Calculated properties

## Ir(EtCp)(cod) adsorbed on Ir(211) precovered with 7.7 O per nm², 1.82 nm² cell, cod: 1,5-cyclooctadiene
rev-vdW-DF2 results
remark: this method missed its lab check on clean surfaces; an adsorbate's ring lies on the surface, and has nearly left its metal; it binds differently on the clean surface
shift in adsorption energy vs. the clean surface (positive if weaker): 2.02 eV

## Pt at the Σ5 symmetric tilt grain boundary with [001] tilt axis and (310) GB plane in bcc Mo, most stable interstitial site that displaces no host atom, one solute atom per 0.78 nm²
r²SCAN results
remark: this method missed its lab check
E_seg vs. substitutional solute in bulk Mo (E_seg < 0: segregation favored): 0.83 eV

## orthorhombic (Pca2_1) ZrO2(001) ferroelectric capacitor with Ti-terminated TiN(111) electrodes at zero bias, 8 cation planes thick, rock-salt TiN strained to fit the film, abrupt single-domain model, polarization counted from cubic fluorite, with 1 O removed for each outermost cation at its top interface, polarized toward the top interface
r2SCAN+rVV10 results
remark: not checked against measurements; a band edge is near the Fermi level in r2SCAN+rVV10, so carriers may spill into the film; the film became distorted at an interface
out-of-plane E-field in the film (negative if depolarizing): -4.1 MV/cm

## bare RuAl(110), C atom (bonded to H and 2 C, and to 2 Ru of the surface) of intact adsorbed CoCp2, coverage 1.00 per nm²
PBEsol ΔSCF on r2SCAN+rVV10 geometries results
remark: its lab check passed, but had no case like this; partly dissociated, with a bond stretched by over 18%; may be in another magnetic state; at best metastable, as a reacted form is lower
C 1s binding energy (referenced to the Fermi level, calibrated to one measured line): 284.90 eV

## unsupported ML h-BN, one impact of a neutral 25 eV H atom, incident along the normal, on a line that passes 0.71 Å from B at the top and 0.73 Å from N at the top, slab at 0 K, at the moment of the greatest force on the projectile
r²SCAN results
remark: not checked against measurements; one trajectory, not a mean
PE vs. resting slab + distant projectile: 10.50 eV

## OH-terminated α-cristobalite SiO2(101) with 4.9 single Si-OH groups per nm², band of the antisymmetric deformation of CH3 bonded to O (6 modes per cell) at the reacting site before the step O-Hf(OMe)3* + H2S → O-Hf(OMe)2(SH)* + MeOH (earlier: Hf(OMe)4 monomer binds at O-H and loses OMe as MeOH), 1.6 nm² cell
PBEsol results
remark: such values missed their lab check in r2SCAN+rVV10
intensity-weighted band centre (harmonic): 1423 cm^-1

## m-ZrO2, pair made of Ge substituting for Zr and C substituting for O, charge +1, spin 1/2, on the O site with 4 Zr at a mean 2.21 Å, about C1 symmetry, nucleus: Zr with 7 O at 2.02 to 2.33 Å, 3.24 Å from the atom with the most spin
r2SCAN on HSE06 geometries results
remark: this charge is never the stable one; the isotropic part lacks core polarization; in a test radical the isotropic part was over 25% off the all-electron value
Zr-91 spin-dipolar hyperfine constant A_dip (A∥ = A_iso + 2A_dip): -1.40 MHz

## CaAg2 (Imma)
r²SCAN results
remark: not checked against measurements
a-axis ρ₀λ figure of merit in the constant-mean-free-path approximation: 12.1 ×10⁻¹⁶ Ω m²
resistivity–mean free path product for transport along b, constant-λ approximation: 19.3 ×10⁻¹⁶ Ω m²
(ρ₀λ)_c, constant mean free path: 15.8 ×10⁻¹⁶ Ω m²
direction-averaged ρ₀λ product (constant mean free path approximation): 15.2 ×10⁻¹⁶ Ω m²